Simulation summary

Calculations on the reaction B-O + HCl → B-Cl + H-O of one molecule with one B-O bond in B-doped silica glass with B/Si = 4/15 (simulated as Si30B8O72) (at one 1.36 Å bond picked for a low transition state, with the attacked B bonded to 3 O, and the leaving O to 1 B and 1 Si at an angle of 138° to the bond, before the molecule comes) with r2SCAN+rVV10 (remark: the glass is a bond-switching model) yield a Bader charge of the attacked B of 2.44 e and a Bader charge of the leaving O of -1.62 e.